Calculated properties

* In<sub>3</sub>Al<sub>3</sub>As<sub>2</sub>Sb<sub>4</sub> [No. 156]: PBEsol compression modulus 52 GPa
* MgLi<sub>2</sub>SiS<sub>4</sub> [No. 121]: PET-MAD-S 1.6 (machine-learned potential) compression modulus 46 GPa
* IrAg<sub>7</sub> [No. 225]: r2SCAN compression modulus 127 GPa
* BaPbSn2O6 [Pmm2]: SevenNet-l3i5 (machine-learned potential) compression modulus 125 GPa
* Sc<sub>2</sub>Ag<sub>2</sub>Cu<sub>2</sub>MgIn [No. 115], on the lattice of Sc2Ag2Cu2InGa: r2SCAN compression modulus 111 GPa
* Sr<sub>4</sub>Ni<sub>3</sub>P [No. 25]: PBEsol compression modulus 37 GPa
* TaS [No. 194]: vdW-DF2 compression modulus 155 GPa
* Sc<sub>4</sub>AgMg<sub>2</sub>In [No. 166]: PET-OMat-S (machine-learned potential) compression modulus 59 GPa